DFT results

| crystal | symmetry | system | functional | formation energy [eV/atom] | observed |
|---|---|---|---|---|---|
| SrO₂H₂ | Cm | - | r2SCAN+rVV10 | -2.0 | SrO2H2 (Pnma): formation enthalpy = -959.4 kJ/mol, or -1.989 eV/atom (298 K) |
| TiPbF₆ | R-3 | spin-unpolarized | r2SCAN meta-GGA | -3.3 | - |
| SbBO₃ | Pna2₁ | - | DFT-LDA | -2.1 | - |
| Bi₄Mg₅Ba | P-3m1 | - | r2SCAN meta-GGA | -0.6 | - |
| HgSr₂F₆ | Immm | - | r2SCAN meta-GGA | -3.4 | - |
| Zn₇U₄Ge₆ | Im-3m | - | DFT (PBE) | -0.1 | - |
| PdBiO₂Br | Cmcm | - | r2SCAN+rVV10 | -0.9 | - |
| NbRbS₃ | P6₃mc | - | HSEsol | -1.2 | - |
| P₂BrCl₇ | Cm | - | r2SCAN+D4 | -0.7 | - |
| PbY | I4₁/amd | - | r2SCAN meta-GGA | -0.7 | - |
| TiFeMn₂O₆ | P1 | - | r2SCAN+U | -2.3 | - |
| OsReB₄ | Pmma | - | DFT (PBE) | -0.4 | - |
| InRbSe₂ | I4/mcm | - | DFT (PBE) | -0.9 | - |
| Zn2MnO3 | Cmc21 | - | r2SCAN meta-GGA | -1.7 | - |
| NaKO | P-1 | - | r2SCAN meta-GGA | -1.2 | - |
| Hf₄HgBa₃O₁₂ | I4/mmm | - | HSE06 hybrid DFT | -3.1 | - |
| TiFeSr₂O₆ | R-3m | - | r2SCAN+U | -2.8 | - |
| SrLiAs | P-6m2 | - | r2SCAN meta-GGA | -1.1 | - |
| VLiCs₂O₄ | Cmc2₁ | - | r2SCAN meta-GGA | -2.5 | - |
| NbTaCu₂Se₄ | P3m1 | - | r2SCAN+rVV10 | -0.7 | - |
| NaK₂P | P6₃/mmc | - | r2SCAN+rVV10 | -0.4 | - |
| PdY₂Ge₆ | Amm2 | - | r2SCAN meta-GGA | -0.5 | - |
| Ti₅B₆H₆ | P-6m2 | - | DFT (PBE) | -0.6 | - |
| Sc₃SiC₄ | Immm | - | r2SCAN meta-GGA | -0.5 | - |
| AlAg₃TmLi | R3m | - | r2SCAN meta-GGA | -0.3 | - |
| PbTl₂Cl₄ | I-42d | - | r2SCAN+rVV10 | -1.3 | - |
| Ni₄Co₈P₅ | I4/m | - | DFT (PBE) | -0.5 | - |
| MnLa₂H₇ | R-3m | - | DFT (PBE) | -0.4 | - |
| otavite (CdCO₃) | - | - | r2SCAN+rVV10 | -1.5 | formation enthalpy = -750.6 kJ/mol |
| HgCo2S4 | Fd-3m | - | DFT (PBE) | -0.3 | - |
| NaBaPdH3 | P63/mmc | - | HSE06 hybrid DFT | -0.5 | - |
| VOF2·H2O | Cm | - | r2SCAN+rVV10 | -2.2 | - |